First-principles data

Hf3GeN2 (P63/mmc) by DFT-PBEsol => enthalpy of formation -1.45 eV/atom
hexagonal Hf4C2SiGe (#187) by DFT-PBEsol => enthalpy of formation -0.88 eV/atom
tetragonal NiPdLaGe2 (#129) by optB86b-vdW (remark: doubtful: it includes the strain energy of another functional's geometry) => enthalpy of formation -0.82 eV/atom
trigonal Hf8C3As2N3 (#164) by BEEF-vdW (remark: doubtful: it includes the strain energy of another functional's geometry) => enthalpy of formation -1.20 eV/atom
monoclinic GaAlIn4Te2Se4 (#8) by r2SCAN+D3(BJ) => enthalpy of formation -0.58 eV/atom
tetragonal Co2SmB2 (#139) by DFT-PBEsol => enthalpy of formation -0.49 eV/atom
orthorhombic Fe10Cr3V (#38) by DFT-PBEsol => enthalpy of formation 0.00 eV/atom
trigonal Hf6CN (#149) by DFT (LDA) (remark: doubtful: it includes the strain energy of another functional's geometry) => enthalpy of formation -0.78 eV/atom
PdAu3Sn6 (P3m1) by DFT-r2SCAN => enthalpy of formation -0.17 eV/atom
monoclinic CoRu5Nb4 (#12) by GAM (remark: doubtful: it includes the strain energy of another functional's geometry) => enthalpy of formation -0.15 eV/atom
CaCdI4 (C2/m) by DFT (LDA) (remark: doubtful: it includes the strain energy of another functional's geometry) => enthalpy of formation -1.40 eV/atom
hexagonal AlCoHf (#189) by DFT-HSE06 (remark: doubtful: it includes the strain energy of another functional's geometry) => enthalpy of formation -0.37 eV/atom
trigonal W2ZrTe6 (#162) by DFT (LDA) => enthalpy of formation -0.18 eV/atom
orthorhombic ordered Mg0.5Zn0.5S (#62) by DFT-r2SCAN => enthalpy of formation -1.25 eV/atom
tetragonal Bi4Ca4RbKCs2 (#107) by DFT-HSE06 => enthalpy of formation -0.82 eV/atom
orthorhombic GaAgTeSe (#24) by SCAN (remark: doubtful: it includes the strain energy of another functional's geometry) => enthalpy of formation -0.34 eV/atom
hexagonal Pt2B (#194) by PET-OMat-S (machine-learned potential) => enthalpy of formation -0.19 eV/atom
orthorhombic AgCu2LiO4 (#25) by DFT-HSE06 (remark: doubtful: it includes the strain energy of another functional's geometry) => enthalpy of formation -0.50 eV/atom
Yb2AgAuIn4 (Amm2) by r2SCAN+SOC => enthalpy of formation -0.54 eV/atom
YNi3Si2 (P63/mmc) by DFT-HSE06 (remark: doubtful: it includes the strain energy of another functional's geometry) => enthalpy of formation -0.77 eV/atom
W3Mo2S6Se4 (Cm), sheet, 1 layer by r2SCAN+rVV10 (remark: doubtful: it includes the strain energy of another functional's geometry) => enthalpy of formation -0.80 eV/atom
rhombohedral Al4Pt2Ti (#166) by DFT-PBEsol => enthalpy of formation -0.86 eV/atom
orthorhombic Ni2Co4WMo (#65) by RPA@r2SCAN => enthalpy of formation 0.05 eV/atom
monoclinic TaNaBr6 (#12) by DFT (LDA) (remark: doubtful: it includes the strain energy of another functional's geometry) => enthalpy of formation -1.35 eV/atom
rhombohedral Au3Sc4Ge (#166) by DFT-HSE06 (remark: doubtful: it includes the strain energy of another functional's geometry) => enthalpy of formation -0.83 eV/atom
cubic PtCaSi (#198) by DFT-HSE06 => enthalpy of formation -1.05 eV/atom
cubic Ag4TeO4S (#198) by DFT-HSE06 (remark: doubtful: it includes the strain energy of another functional's geometry) => enthalpy of formation -0.78 eV/atom
orthorhombic ordered Cd0.8Hg0.2S (#44) by DFT-PBEsol => enthalpy of formation -0.54 eV/atom
orthorhombic RuIrMo6Nb8 (#69) by MS1 (remark: doubtful: it includes the strain energy of another functional's geometry) => enthalpy of formation -0.24 eV/atom
orthorhombic Ni2PtB (#63) by r2SCAN+rVV10 => enthalpy of formation -0.24 eV/atom
monoclinic In4CuAg2 (#12) by r2SCAN+SOC (remark: doubtful: it includes the strain energy of another functional's geometry) => enthalpy of formation -0.03 eV/atom
tetragonal HgNa2Se2 (#139) by SCAN (remark: doubtful: it includes the strain energy of another functional's geometry) => enthalpy of formation -0.85 eV/atom